Simulation summary

| compound | space group | method | shear modulus [GPa] | Young's modulus [GPa] | Poisson ratio | density [g/cm³] | hydrostatic bulk modulus [GPa] | universal anisotropy index |
|---|---|---|---|---|---|---|---|---|
| TaRhSr2O6 | #225 | DFT-r2SCAN | 97.8 | 250 | 0.28 | 7.33 | 189 | 0.62 |
| AlInCa2S5 | #36 | DFT-r2SCAN | 24.0 | 61.9 | 0.29 | 3.26 | 46.8 | 2.4 |
| CuHf2As4 | #115 | DFT-r2SCAN | 59.3 | 152 | 0.28 | 9.37 | 113 | 0.38 |
| MoMnSi | P-62m | DFT-r2SCAN | 112 | 279 | 0.25 | 7.33 | 185 | 0.34 |